Formula & Symmetry & Functional & net magnetization [μ_B/atom] \\
\hline
B1 Ga3 N4 & Cm & hybrid DFT (HSE06) & 0.00 \\